{"formula": "rhombohedral Ca3PdPt8", "sg": "No. 160", "xc": "r2SCAN", "partial DOS of Ca 3d states at EF per eV and Ca atom": 0.11, "partial DOS of Pd 4d states at EF per eV and Pd atom": 0.28, "partial DOS of Pt 5d states at EF per eV and Pt atom": 0.43}
{"formula": "monoclinic Sr2Ga2Al", "sg": "No. 12", "xc": "r2SCAN", "partial DOS of Sr 4d states at EF per eV and Sr atom": 0.41, "partial DOS of Ga 4s states at EF per eV and Ga atom": 0.026, "partial DOS of Ga 4p states at EF per eV and Ga atom": 0.59, "partial DOS of Al 3p states at EF per eV and Al atom": 0.20}
{"formula": "tetragonal ordered CuGa1.5Al0.5", "sg": "No. 115", "xc": "r2SCAN", "partial DOS of Cu 3d states at EF per eV and Cu atom": 0.080, "partial DOS of Ga 4s states at EF per eV and Ga atom": 0.077, "partial DOS of Ga 4p states at EF per eV and Ga atom": 0.30, "partial DOS of Al 3p states at EF per eV and Al atom": 0.25}
{"formula": "orthorhombic LaHfRh2", "sg": "No. 63", "xc": "r2SCAN", "partial DOS of La 5d states at EF per eV and La atom": 0.57, "partial DOS of La 4f states at EF per eV and La atom": 0.069, "partial DOS of Hf 5d states at EF per eV and Hf atom": 0.54, "partial DOS of Rh 4d states at EF per eV and Rh atom": 0.31}
{"formula": "tetragonal MgW2Rh9", "sg": "No. 123", "xc": "r2SCAN", "partial DOS of W 5d states at EF per eV and W atom": 0.45, "partial DOS of Rh 4d states at EF per eV and Rh atom": 0.60}
{"formula": "hexagonal Y3IrPd2Al3", "sg": "No. 189", "xc": "r2SCAN", "partial DOS of Y 4d states at EF per eV and Y atom": 0.68, "partial DOS of Ir 5d states at EF per eV and Ir atom": 0.34, "partial DOS of Pd 4d states at EF per eV and Pd atom": 0.12, "partial DOS of Al 3p states at EF per eV and Al atom": 0.47}
{"formula": "SrMgRh", "sg": "I4/mmm", "xc": "r2SCAN", "partial DOS of Sr 4d states at EF per eV and Sr atom": 0.48, "partial DOS of Rh 4d states at EF per eV and Rh atom": 0.35}
{"formula": "tetragonal Sc2Au2Sn", "sg": "No. 127", "xc": "r2SCAN", "partial DOS of Sc 3d states at EF per eV and Sc atom": 0.51, "partial DOS of Au 5d states at EF per eV and Au atom": 0.043, "partial DOS of Sn 5s states at EF per eV and Sn atom": 0.029, "partial DOS of Sn 5p states at EF per eV and Sn atom": 0.22}
{"formula": "monoclinic Au2ZnSb", "sg": "No. 12", "xc": "r2SCAN", "partial DOS of Au 5d states at EF per eV and Au atom": 0.089, "partial DOS of Zn 3d states at EF per eV and Zn atom": 0.008, "partial DOS of Sb 5s states at EF per eV and Sb atom": 0.034, "partial DOS of Sb 5p states at EF per eV and Sb atom": 0.61}
{"formula": "Zr3Ni4Ge2Si2", "sg": "Immm", "xc": "r2SCAN", "partial DOS of Zr 4d states at EF per eV and Zr atom": 0.20, "partial DOS of Ni 3d states at EF per eV and Ni atom": 0.24, "partial DOS of Ge 4s states at EF per eV and Ge atom": 0.004, "partial DOS of Ge 4p states at EF per eV and Ge atom": 0.041, "partial DOS of Si 3p states at EF per eV and Si atom": 0.16}
{"formula": "Y2FeNi", "sg": "Amm2", "xc": "r2SCAN", "partial DOS of Y 4d states at EF per eV and Y atom": 0.56, "partial DOS of Fe 3d states at EF per eV and Fe atom": 0.55, "partial DOS of Ni 3d states at EF per eV and Ni atom": 0.34}
{"formula": "La5Pd5Zn2", "sg": "C2/m", "xc": "r2SCAN", "partial DOS of La 5d states at EF per eV and La atom": 0.82, "partial DOS of La 4f states at EF per eV and La atom": 0.086, "partial DOS of Pd 4d states at EF per eV and Pd atom": 0.11, "partial DOS of Zn 3d states at EF per eV and Zn atom": 0.007}